DFT results

| Compound | Symmetry | Method | DOS at the Fermi level [per eV per atom] |
|---|---|---|---|
| Pd$_9$Mg$_2$Y | #123 | DFT (r2SCAN) | 0.92 |
| NiHf$_6$Ge$_2$ | #189 | DFT (r2SCAN) | 0.74 |
| Al$_5$FeY | #123 | DFT (r2SCAN) | 0.28 |
| TiZr$_4$Sc | #2 | DFT (r2SCAN) | 0.80 |
| Ru$_2$Hf$_3$Mg | #123 | DFT (r2SCAN) | 0.24 |
| Ba2Au3Sn4Sb | P-4m2 | DFT (r2SCAN) | 0.33 |
| CoFeYB$_2$ | #119 | DFT (r2SCAN) | 0.22 |
| GaHfRh$_2$ | #139 | DFT (r2SCAN) | 0.24 |
| Ga$_2$PdRh | #123 | DFT (r2SCAN) | 0.37 |
| Au$_6$Ca$_5$Si$_4$ | #8 | DFT (r2SCAN) | 0.38 |
| YSc3Rh4 | R-3m | DFT (r2SCAN) | 0.32 |
| AgCu$_3$Sr$_2$Ge$_4$ | #115 | DFT (r2SCAN) | 0.39 |
| PbCuGd | #186 | DFT (r2SCAN) | 0.11 |
| Ni$_3$CoLa$_2$P$_4$ | #115 | DFT (r2SCAN) | 0.27 |
| V$_5$IrTe$_{12}$ | #8 | r²SCAN+rVV10 | 0.34 |
| InCu$_2$Sc$_3$ | #123 | DFT (r2SCAN) | 0.65 |
| Ca2MgPd2 | P4/mbm | DFT (r2SCAN) | 0.40 |
| Hf$_4$GeSe$_5$ | #12 | DFT (r2SCAN) | 0.30 |
| Pd$_{12}$FeMg$_3$ | #123 | DFT (r2SCAN) | 0.93 |
| CuCo$_3$La$_4$ | #25 | DFT (r2SCAN) | 0.86 |
| Ca4Ge5Si2 | P2/m | DFT (r2SCAN) | 0.37 |
| Co$_4$VHf | #216 | DFT (r2SCAN) | 0.85 |
| Ni5CuAl2 | I4/mmm | DFT (r2SCAN) | 0.49 |
| SnLaSb$_3$ | #57 | r²SCAN+rVV10 | 0.38 |